Bi3SbTe6 in P2_1/m, no. 11 was studied in r2SCAN+rVV10, where its field gradient Vzz (Sb) equals -12.7 ×10²¹ V/m², its field gradient's asymmetry (Sb) equals 0.15, its quadrupole coupling size (Sb) equals 167 MHz and its highest NQR line (Sb) equals 49.9 MHz.

C14 Laves phase TaCo2 was studied in DFT (r2SCAN), where its field gradient Vzz (Ta) equals -2.61 ×10²¹ V/m², its field gradient's asymmetry (Ta) equals 0.00, its quadrupole coupling size (Ta) equals 200 MHz and its highest NQR line (Ta) equals 42.9 MHz.

C18H16O5S in P-1 was studied in r2SCAN+rVV10, where its field gradient Vzz (S) equals -18.5 ×10²¹ V/m², its field gradient's asymmetry (S) equals 0.20, its quadrupole coupling size (S) equals 31.0 MHz and its highest NQR line (S) equals 15.6 MHz.

LiY2Ti2O5S2 in Immm, no. 71 was studied in DFT (r2SCAN), where its field gradient Vzz (Li) equals 0.34 ×10²¹ V/m², its field gradient's asymmetry (Li) equals 0.24, its quadrupole coupling size (Li) equals 0.326 MHz, its highest NQR line (Li) equals 0.164 MHz, its field gradient Vzz (Y) equals -3.60 ×10²¹ V/m² and its field gradient's asymmetry (Y) equals 0.01.

Within DFT (r2SCAN), MgTiPd2Sb2 (magnesium titanium palladium antimonide) in I-42d, no. 122 is found to have a field gradient Vzz (Mg) of 0.081 ×10²¹ V/m², a field gradient's asymmetry (Mg) of 0.00, a quadrupole coupling size (Mg) of 0.389 MHz, a highest NQR line (Mg) of 0.117 MHz, a field gradient Vzz (Ti) of -0.31 ×10²¹ V/m² and a field gradient's asymmetry (Ti) of 0.00.

CaRhAsO6 in P-31c was studied in DFT (r2SCAN), where its field gradient Vzz (Ca) equals -1.98 ×10²¹ V/m², its field gradient's asymmetry (Ca) equals 0.00, its quadrupole coupling size (Ca) equals 1.95 MHz, its highest NQR line (Ca) equals 0.419 MHz, its field gradient Vzz (Rh) equals -6.88 ×10²¹ V/m² and its field gradient's asymmetry (Rh) equals 0.00.

Rb3Li2HgF8 in P-3m1 was studied in DFT (r2SCAN), where its field gradient Vzz (Li) equals -0.19 ×10²¹ V/m², its field gradient's asymmetry (Li) equals 0.00, its quadrupole coupling size (Li) equals 0.184 MHz and its highest NQR line (Li) equals 0.092 MHz.

Within r2SCAN+rVV10, RbNaTlBi intermetallic in R3m, no. 160 is found to have a field gradient Vzz (Rb) of -2.80 ×10²¹ V/m², a field gradient's asymmetry (Rb) of 0.00, a quadrupole coupling size (Rb) of 9.05 MHz, a highest NQR line (Rb) of 4.52 MHz, a field gradient Vzz (Na) of 1.67 ×10²¹ V/m² and a field gradient's asymmetry (Na) of 0.00.

Within r2SCAN+rVV10, Mn3Te8 (manganese telluride) in R-3, no. 148 is found to have a field gradient Vzz (Mn) of 1.14 ×10²¹ V/m², a field gradient's asymmetry (Mn) of 0.40, a quadrupole coupling size (Mn) of 9.12 MHz and a highest NQR line (Mn) of 2.65 MHz.

Sc5Cu in C2/m was studied in DFT (r2SCAN), where its field gradient Vzz (Cu) equals -1.57 ×10²¹ V/m², its field gradient's asymmetry (Cu) equals 0.75, its quadrupole coupling size (Cu) equals 8.37 MHz and its highest NQR line (Cu) equals 4.56 MHz.

PdSn in P63/mmc was studied in DFT (r2SCAN), where its field gradient Vzz (Pd) equals -7.21 ×10²¹ V/m², its field gradient's asymmetry (Pd) equals 0.00, its quadrupole coupling size (Pd) equals 115 MHz, its highest NQR line (Pd) equals 34.5 MHz, its field gradient Vzz (Sn) equals 6.97 ×10²¹ V/m² and its field gradient's asymmetry (Sn) equals 0.00.

Within DFT (r2SCAN), SrRhSn in C2/m is found to have a field gradient Vzz (Sn) of 19.8 ×10²¹ V/m² and a field gradient's asymmetry (Sn) of 0.76.

TiV3W2 intermetallic in P-3m1, no. 164 was studied in DFT (r2SCAN), where its field gradient Vzz (Ti) equals 0.85 ×10²¹ V/m², its field gradient's asymmetry (Ti) equals 0.00, its quadrupole coupling size (Ti) equals 5.05 MHz, its highest NQR line (Ti) equals 1.08 MHz, its field gradient Vzz (V) equals 1.19 ×10²¹ V/m² and its field gradient's asymmetry (V) equals 0.14.

Sr3DyRhO6 in R-3c was studied in DFT (r2SCAN), where its field gradient Vzz (Sr) equals 4.44 ×10²¹ V/m², its field gradient's asymmetry (Sr) equals 0.48, its quadrupole coupling size (Sr) equals 32.7 MHz, its highest NQR line (Sr) equals 5.35 MHz, its field gradient Vzz (Rh) equals 3.13 ×10²¹ V/m² and its field gradient's asymmetry (Rh) equals 0.00.

GdYI6 (gadolinium yttrium iodide) in C2, no. 5 was studied in r2SCAN+rVV10, where its field gradient Vzz (Gd) equals 0.125 ×10²¹ V/m², its field gradient's asymmetry (Gd) equals 0.61, its quadrupole coupling size (Gd) equals 3.83 MHz, its highest NQR line (Gd) equals 2.03 MHz, its field gradient Vzz (Y) equals -0.30 ×10²¹ V/m² and its field gradient's asymmetry (Y) equals 0.13.

Within DFT (r2SCAN), Mg3Cu2Ga intermetallic in Fd-3m, no. 227 is found to have a field gradient Vzz (Mg) of -1.07 ×10²¹ V/m², a field gradient's asymmetry (Mg) of 0.28, a quadrupole coupling size (Mg) of 5.16 MHz, a highest NQR line (Mg) of 1.52 MHz, a field gradient Vzz (Cu) of -0.66 ×10²¹ V/m² and a field gradient's asymmetry (Cu) of 0.00.

NaLaHgF6 (sodium lanthanum mercury fluoride) in P3, no. 143 was studied in DFT (r2SCAN), where its field gradient Vzz (Na) equals 1.26 ×10²¹ V/m², its field gradient's asymmetry (Na) equals 0.00, its quadrupole coupling size (Na) equals 3.17 MHz, its highest NQR line (Na) equals 1.59 MHz, its field gradient Vzz (La) equals -2.79 ×10²¹ V/m² and its field gradient's asymmetry (La) equals 0.00.

C14H8Cl5O3PS in P-1, no. 2 was studied in r2SCAN+rVV10, where its field gradient Vzz (P) equals -6.05 ×10²¹ V/m², its field gradient's asymmetry (P) equals 0.57, its field gradient Vzz (S) equals 17.7 ×10²¹ V/m², its field gradient's asymmetry (S) equals 0.16, its quadrupole coupling size (S) equals 29.7 MHz and its highest NQR line (S) equals 14.9 MHz.

TaRu7 intermetallic in P-6m2, no. 187 was studied in DFT (r2SCAN), where its field gradient Vzz (Ta) equals -6.49 ×10²¹ V/m², its field gradient's asymmetry (Ta) equals 0.00, its quadrupole coupling size (Ta) equals 497 MHz and its highest NQR line (Ta) equals 107 MHz.

Within r2SCAN+rVV10, C17H13BrO2Se in P-1 is found to have a field gradient Vzz (Se) of -32.0 ×10²¹ V/m², a field gradient's asymmetry (Se) of 0.23, a field gradient Vzz (Br) of 72.9 ×10²¹ V/m², a field gradient's asymmetry (Br) of 0.06, a quadrupole coupling size (Br) of 544 MHz and a highest NQR line (Br) of 272 MHz.

La3Ni2Cu4 intermetallic in C2/m, no. 12 was studied in DFT (r2SCAN), where its field gradient Vzz (Ni) equals 4.36 ×10²¹ V/m², its field gradient's asymmetry (Ni) equals 0.32, its quadrupole coupling size (Ni) equals 17.1 MHz and its highest NQR line (Ni) equals 8.69 MHz.

BaScO2F in P4/mmm was studied in DFT (r2SCAN), where its field gradient Vzz (F) equals 2.73 ×10²¹ V/m² and its field gradient's asymmetry (F) equals 0.00.

Within DFT (r2SCAN), GaGe2Si in I-42d, no. 122 is found to have a field gradient Vzz (Ga) of 1.96 ×10²¹ V/m², a field gradient's asymmetry (Ga) of 0.00, a quadrupole coupling size (Ga) of 8.11 MHz, a highest NQR line (Ga) of 4.06 MHz, a field gradient Vzz (Ge) of -0.95 ×10²¹ V/m² and a field gradient's asymmetry (Ge) of 0.08.

Within DFT (r2SCAN), TmNi2Al3 intermetallic in P6/mmm, no. 191 is found to have a field gradient Vzz (Ni) of -1.33 ×10²¹ V/m², a field gradient's asymmetry (Ni) of 0.66, a quadrupole coupling size (Ni) of 5.20 MHz and a highest NQR line (Ni) of 2.78 MHz.

YRu2B2 in Fddd was studied in DFT (r2SCAN), where its field gradient Vzz (Y) equals -5.54 ×10²¹ V/m², its field gradient's asymmetry (Y) equals 0.42, its field gradient Vzz (Ru) equals 10.7 ×10²¹ V/m², its field gradient's asymmetry (Ru) equals 0.72, its quadrupole coupling size (Ru) equals 119 MHz and its highest NQR line (Ru) equals 32.9 MHz.

LaRh3SiB in Cmcm, no. 63 was studied in DFT (r2SCAN), where its field gradient Vzz (B) equals 0.66 ×10²¹ V/m², its field gradient's asymmetry (B) equals 0.17, its quadrupole coupling size (B) equals 0.651 MHz and its highest NQR line (B) equals 0.327 MHz.

Ba2RhC2 in P-3m1 was studied in DFT (r2SCAN), where its field gradient Vzz (C) equals -4.42 ×10²¹ V/m² and its field gradient's asymmetry (C) equals 0.00.

Within DFT (r2SCAN), LaNiCuGa5 intermetallic in Imm2, no. 44 is found to have a field gradient Vzz (La) of 7.66 ×10²¹ V/m², a field gradient's asymmetry (La) of 0.38, a quadrupole coupling size (La) of 38.1 MHz, a highest NQR line (La) of 8.05 MHz, a field gradient Vzz (Ni) of -0.69 ×10²¹ V/m² and a field gradient's asymmetry (Ni) of 0.35.

Li2MnSnS4 (lithium manganese tin sulfide) in Pc, no. 7 was studied in DFT (r2SCAN), where its field gradient Vzz (Mn) equals -0.79 ×10²¹ V/m², its field gradient's asymmetry (Mn) equals 0.27, its quadrupole coupling size (Mn) equals 6.34 MHz, its highest NQR line (Mn) equals 1.88 MHz, its field gradient Vzz (Sn) equals 0.84 ×10²¹ V/m² and its field gradient's asymmetry (Sn) equals 0.59.

Within DFT (r2SCAN), Zr2Au2In in P4/mbm is found to have a field gradient Vzz (Zr) of 8.19 ×10²¹ V/m², a field gradient's asymmetry (Zr) of 0.73, a quadrupole coupling size (Zr) of 34.8 MHz, a highest NQR line (Zr) of 9.64 MHz, a field gradient Vzz (In) of 5.29 ×10²¹ V/m² and a field gradient's asymmetry (In) of 0.00.

PdPtIn intermetallic in P2_1/m, no. 11 was studied in DFT (r2SCAN), where its field gradient Vzz (Pd) equals -1.42 ×10²¹ V/m², its field gradient's asymmetry (Pd) equals 0.40, its quadrupole coupling size (Pd) equals 22.7 MHz, its highest NQR line (Pd) equals 6.62 MHz, its field gradient Vzz (In) equals -4.07 ×10²¹ V/m² and its field gradient's asymmetry (In) equals 0.34.

In(TeO3)Cl in P2_1/c, no. 14 was studied in r2SCAN+rVV10, where its field gradient Vzz (In) equals 9.01 ×10²¹ V/m², its field gradient's asymmetry (In) equals 0.98, its quadrupole coupling size (In) equals 168 MHz, its highest NQR line (In) equals 25.7 MHz, its field gradient Vzz (Te) equals -48.2 ×10²¹ V/m² and its field gradient's asymmetry (Te) equals 0.03.